Calculated properties

Q: What does HSE give for a substitutional aluminum impurity at the zinc site (next to 1 Se and 3 Te) in MgZn3Se2Te2 (P3m1, #156) (1 in 12) (remark: doubtful: it includes the strain energy of another functional's geometry)?
A: The substitution energy is 1.32 eV.